{"compound": "gas-phase dissociative ionization e⁻ + HfCp(NH2) → HfCp⁺ + NH2 + 2 e⁻", "method": "r2SCAN-D4//ωB97X-D3(BJ)", "remark": "not checked against measurements; a ground state's spin is unsure", "0 K thermochemical threshold energy [eV]": 10.31}
{"compound": "one-OH-one-H-per-dimer Si(100)-(2×1) with all OH on the same side of the row", "system": "etch step (*Si)2(*SiH)Si(OH) + HCl(g) → (*Si)2(*SiH)SiCl + H2O(g) (HCl replacing OH), 1.18 nm² cell", "method": "transition-state theory on ωB97M-V//r2SCAN+rVV10 with a CCSD(T) cluster correction", "remark": "r2SCAN+rVV10 missed its lab check on barriers", "log10 of the pseudo-first-order rate constant in s⁻¹ per free site, from the gas at 1 Torr and 25 °C": -4.1, "log10 of the pseudo-first-order rate constant in s⁻¹ per free site, from the gas at 1 Torr and 250 °C": -1.4, "log10 of the pseudo-first-order rate constant in s⁻¹ per free site, from the gas at 1 Torr and 600 °C": 0.0, "log10 of the surface reaction rate constant in s⁻¹ at 25 °C, from the adsorbed state": -0.3, "log10 of the surface reaction rate constant in s⁻¹ at 250 °C, from the adsorbed state": 5.1, "log10 of the surface reaction rate constant in s⁻¹ at 600 °C, from the adsorbed state": 8.0}
{"compound": "wurtzite GaN with B on 4.17% of the cation sites", "system": "stress-free, one quasi-random Ga46B2N48 cell", "method": "DFT-LDA", "remark": "not checked against measurements", "a-axis lattice constant [angstrom]": 3.127, "c lattice parameter [angstrom]": 5.100}
{"compound": "amorphous-phase AlOF", "system": "reaction Al(CH3)2* + F* + CH4(g) → Al(CH3)3* + HF(g) at a top Al atom (originally bonded to 4 F and 2 O), in a rebuilt form of the surface, 1.39 nm² cell", "method": "ωB97M-V//r2SCAN+rVV10", "remark": "not checked against measurements; a state may be metastable; one site of one small amorphous model", "ΔE_rxn for the ligand-uptake step [eV]": 3.88}
{"compound": "the reaction RuCp2* → Ru(Cp)* + (Cp)* on Ru(10-11)", "method": "harmonic transition-state theory on optB88-vdW//rev-vdW-DF2", "remark": "the same calculation in rev-vdW-DF2 missed its lab check on barriers; the saddle is mainly another motion than the bond's breaking", "log10(kf/s⁻¹) at 200 °C": 0.4, "log10(kf/s⁻¹) at 300 °C": 2.6, "log10(kf/s⁻¹) at 400 °C": 4.1, "log10 kb (s⁻¹ per site, unit coverages) at 300 °C": -23.9, "common logarithm of the reaction probability per molecule striking the surface from the gas at 300 °C": -2.7}
{"compound": "the reaction O2* → 2 O* on Rh(111) precovered with 1.3 (Cp) per nm²", "system": "1.57 nm² cell", "method": "optB88-vdW//rev-vdW-DF2", "remark": "the same calculation in rev-vdW-DF2 missed its lab check on clean surfaces' barriers; the clean surface's value is doubtful; the clean surface's cell may differ in width", "transition-state energy relative to that on the clean surface, both referenced to the gas phase [eV]": -0.18}
{"compound": "amorphous InGaZnO4 cooled from the melt at 3 K/ps", "system": "24 In atoms, defect-free, quenched sample 7", "method": "r2SCAN meta-GGA", "remark": "not checked against measurements; a learned potential made the glass", "standard deviation of the initial-state In 1s core-level shift across atoms [eV]": 0.30, "min. In 1s ΔEB (initial state, vs. mean) [eV]": -0.62, "highest initial-state In 1s binding energy minus the mean for the same atoms [eV]": 0.59}
{"compound": "bond-switching model of amorphous SiO2 at normal density", "system": "one CH4 molecule, at one cell's lowest site, centred 3.07 Å from the nearest atom of the undisturbed glass, closest contact H to O 2.56 Å, at rest", "method": "r2SCAN+rVV10", "remark": "the glass is a bond-switching model", "highest harmonic frequency of the guest (host atoms fixed) [cm-1]": 3140, "2nd highest guest harmonic frequency in the frozen-host approximation [cm-1]": 3140, "3rd highest harmonic vibrational wavenumber of the guest in the rigid glass [cm-1]": 3120, "ω_harm of the guest (4th highest mode, fixed host) [cm-1]": 3010, "ω_harm of the guest (5th highest mode, fixed host) [cm-1]": 1540, "ω_harm of the guest (6th highest mode, fixed host) [cm-1]": 1540}
{"compound": "non-crystalline Ga-Zn oxide of metal composition Ga:Zn = 1:2", "system": "Zn atom (neighbours O at 1.87, 1.93 and 1.94 Å; nearest metal Ga at 2.79 Å; 1.6 Å from the defect) at an O vacancy (charge +1; the missing O was bonded to 1 Ga and 2 Zn; nearest metals Zn at 1.6 Å, Ga at 1.8 Å, Zn at 2.4 Å, Ga at 3.2 Å and Zn at 3.4 Å)", "method": "r2SCAN meta-GGA", "remark": "a learned potential made the glass; this form is never the stable one in HSE06", "integrated s spin density within the atom's PAW sphere [electrons]": 0.022, "p-projected spin density integrated over the atomic PAW sphere [electrons]": 0.045, "d-orbital spin population in the atom's PAW sphere [electrons]": 0.020}
{"compound": "hexagonal gallium(III) nitride", "system": "iron on the gallium site paired with sulfur on the nitrogen site, charge +1, C3v symmetry", "method": "r2SCAN meta-GGA", "mean S–Ga distance (defect S to 3 Ga neighbours) [angstrom]": 2.252, "total magnetic moment (spin contribution) [μ_B]": 5}
{"compound": "Si2ON2", "space_group": "Cmc21", "system": "Sc on Si's site, with the pure elements as reservoirs", "method": "r2SCAN with HSE06 band edges", "remark": "not converged with the cell's size; not checked against measurements", "defect formation energy E^f for a mid-gap Fermi level [eV]": 0.13, "lowest-formation-energy charge state at midgap [e]": -1}
{"compound": "Ir (iridium)", "space_group": "Fm-3m", "system": "substrate-free layer, 1.16 nm thick, parallel to the (100) plane, 6 atomic layers, with 6.7 H atoms/nm² adsorbed in an ordered layer on the top face, 300 K, current along [001]", "method": "RPBE on rescaled r2SCAN geometries", "remark": "not checked against measurements", "width-normalized ballistic conductance at ΔEF = -0.2 eV [G₀/nm]": 22.0, "width-normalized ballistic conductance at ΔEF = -0.1 eV [G₀/nm]": 20.6, "width-normalized ballistic conductance at ΔEF = +0.1 eV [G₀/nm]": 20.7, "width-normalized ballistic conductance at ΔEF = +0.2 eV [G₀/nm]": 21.5}
{"compound": "Mg substituting for Ni at the Σ3 (112)[1-10] symmetric tilt grain boundary in CsCl-type NiAl", "system": "1.24 solute atoms per nm²", "method": "r2SCAN + Landauer transport", "remark": "this method missed its lab check on pure metals' clean boundaries; may not be converged", "change in specific resistance relative to the clean grain boundary [fΩ m²]": 0.038, "ASR (area-specific resistance) [fΩ m²]": 0.329, "average electron reflection coefficient [%]": 25.6, "Landauer–Büttiker conductance per unit area [×10¹⁵ S/m²]": 0.7791}
{"compound": "O vacancy with added 2 H near the interface of Al2O3 on Si(001)", "system": "0.2 Å into the amorphous Al2O3 from interface 1, the upper (001) face of Si against Al2O3", "method": "HSE06 hybrid DFT", "remark": "one site in one model; not checked against measurements", "passivation energy relative to H2 molecules (negative if exothermic) with the Fermi level at Si midgap [eV]": -0.30}
{"compound": "CH3C(CH3)NCHC/CoSi2(111) (Si-terminated)", "method": "r2SCAN+rVV10//rev-vdW-DF2", "remark": "the same calculation in rev-vdW-DF2 missed its lab check", "E_form (ref. CH4(g), NH3(g), H2(g)) [eV]": 5.84}
{"compound": "gaseous HfCp2(OH)", "system": "name: bis(cyclopentadienyl)(hydroxo)hafnium", "method": "PBE0-D3(BJ)//ωB97X-D3(BJ)", "remark": "not checked against measurements; more diffuse functions might bind the anion more; the ion is at best metastable", "AEA [eV]": -0.02, "first VDE of the corresponding monoanion [eV]": 0.09}
{"compound": "(0001) face of beta-Si3N4 bearing 6.0 NH2 and 6.0 NH species per square nanometre", "system": "F atom (in F5Mo; bonded to Mo; 4.0 Å above the adsorbate-free surface's top heavy atom) of reacted MoF6 (split into F5H2MoN (with NH2 from the slab, with no bond to the surface) and F (on Si)), coverage 0.67 per nm²", "method": "r2SCAN ΔSCF on r2SCAN+rVV10 geometries", "remark": "not checked against measurements; other products may be lower; less sure, as electrons probably drifted into a level that the hole pulls down; a charge-transfer final state, so the main line may lie higher", "F 1s core-level shift (CLS) from the line of F bound to Mo in gas-phase MoF6 [eV]": -4.72, "final-state contribution to the F 1s core-level shift relative to F bonded to Mo in gas-phase MoF6 [eV]": -1.49}
{"compound": "gaseous Al(acac)", "system": "name: (acetylacetonato)aluminium", "method": "ωB97M-V without VV10//ωB97X-D3(BJ)", "permanent electric dipole moment [D]": 5.14}
{"compound": "cyclo[CH2CH2CH2CHCH](ads) on Mo(111)", "method": "RPBE//rev-vdW-DF2", "remark": "the same calculation in rev-vdW-DF2 missed its lab check", "adsorption energy (negative values indicate binding) [eV]": -0.47, "E_f (vs. CH4(g), H2(g)) [eV]": 4.90}
{"compound": "B-doped wurtzite GaN with B on 8.33% of cation sites", "system": "stress-free, one quasi-random Ga44B4N48 cell, uniform polarization reversal through the layered hexagonal structure", "method": "DFT-LDA", "remark": "the same calculation in r2SCAN+rVV10 missed its lab check; real films switch at far lower fields", "Ec (intrinsic, max. path slope, forward) [MV/cm]": 38.7, "Ec,int from the path's maximum slope, backward direction [MV/cm]": 39.0}
{"compound": "tetragonal P42/nmc phase of Hf0.5Zr0.5O2 with Y (3.12% of cation sites) and Sc (3.12% of cation sites), charge-balanced by vacancies on 1.56% of the O sublattice", "system": "stress-free, one quasi-random Hf15Zr15YScO63 cell", "method": "r2SCAN+rVV10", "remark": "not checked against measurements", "calculated VBM–CBM gap (counting any defect levels) [eV]": 4.55}
{"compound": "clean Cu(100) + 1.0 Cl/nm²", "system": "recoil ejection of Cl from the surface, kick along the outward normal to the Cl atom, which has 4 Cl-Cu bonds to the surface and is outermost, 1.01 nm² cell at 0 K", "method": "RPBE on r2SCAN geometries", "remark": "the same calculation in r2SCAN missed its lab check on differences between elements' cohesive energies", "vertical dissociation energy for removing a neutral chlorine atom at fixed geometry [eV]": 2.99}
{"compound": "HCOOH adsorbed on amorphous Al2O3 with 7.2 F per nm²", "system": "coverage 0.90 per nm², intact", "method": "RPBE-D3//r2SCAN+rVV10", "remark": "not checked against measurements; one small patch, and a learned potential made the glass; the surface is metastable, as it has a lower form", "E_ads (negative for stable adsorption) [eV]": -1.42}
{"compound": "the reaction SiFI* → SiF* + I* on Si-terminated IrSi(011) (axes b < a < c)", "method": "rev-vdW-DF2", "remark": "this method missed its lab check; the saddle has no imaginary mode on a rigid slab", "intrinsic activation energy of the surface step, from the adsorbed reactant [eV]": 0.47}
{"compound": "gas-phase reaction Li(iPr-amd) + H2O → Li(OH) + HiPr-amd", "system": "iPr-amd: N,N'-diisopropylacetamidinato", "method": "transition-state theory on ωB97M-V//PBE0-D3(BJ)", "remark": "not checked against measurements; the saddle lies below the separated products; the reactants first form a complex; the barrier from the reactants' complex may be much higher", "log10 of the pseudo-first-order rate coefficient (s⁻¹) at 200 °C under 100 Pa of the co-reactant": 3.9, "log10 of the pseudo-first-order rate coefficient (s⁻¹) at 300 °C under 100 Pa of the co-reactant": 4.5, "log10 of the pseudo-first-order rate coefficient (s⁻¹) at 400 °C under 100 Pa of the co-reactant": 4.9}
{"compound": "F-loss channel forming MoO2F⁻ in DEA to gaseous MoO2F2", "method": "CCSD(T)//ωB97X-D3(BJ)", "remark": "not checked against measurements; some of this molecule's thresholds have a large triples correction", "0 K thermochemical threshold energy [eV]": 3.30}
{"compound": "gaseous Co(CO)(NO)", "system": "name: carbonyl(nitrosyl)cobalt", "method": "ωB97M-V//ωB97X-D3(BJ)", "remark": "not checked against measurements; spin-contaminated", "IE_ad [eV]": 7.19, "VEA [eV]": 0.95, "AEA [eV]": 1.51}
{"compound": "gaseous Al(allyl)3", "system": "name: tris(allyl)aluminium", "method": "ωB97X-D3(BJ)", "ZPE [eV]": 5.755}
{"compound": "dissociative electron capture by gaseous MnO2 to give MnO + O⁻", "method": "CCSD(T)//ωB97X-D3(BJ)", "remark": "not checked against measurements; some of this molecule's thresholds have a large triples correction; spin-contaminated", "0 K thermochemical threshold energy [eV]": 3.05}
{"compound": "MoOCl4···Si(OOH)(OSiH3)3 precursor complex for gas-phase conversion to MoO(OOSi(OSiH3)3)Cl3 and HCl", "system": "singlet; second reactant: a molecular model of a hydroperoxide; surface modeled: silica", "method": "ωB97X-D3(BJ)", "Mo–Cl distance (bond broken in the reaction) [angstrom]": 2.31, "molybdenum-chlorine bond order from Mayer analysis for the bond that the reaction breaks": 1.03, "H–O distance (bond broken in the reaction) [angstrom]": 0.97, "hydrogen-oxygen bond order from Mayer analysis for the bond that the reaction breaks": 0.94, "Mo-O bond distance (bond that forms during the reaction) [angstrom]": 2.51, "bond order (Mayer) of the Mo–O bond formed on going from reactants to products": 0.18}
{"compound": "lanthanum and niobium co-doped HfO2, antipolar orthorhombic phase (Pbca), at 6.25% and 6.25% of cation sites, respectively", "system": "stress-free, one quasi-random Hf28La2Nb2O64 cell", "method": "HSE06 on r2SCAN+rVV10 geometries", "remark": "not checked against measurements", "energy relative to the polar o-phase (Pca2_1) [meV per formula unit]": -10.1}
{"compound": "atomic F adsorbed on Si-terminated NiSi2(111)", "method": "rev-vdW-DF2", "shortest interfacial F–Si bond, adsorbate F to surface Si [angstrom]": 1.62}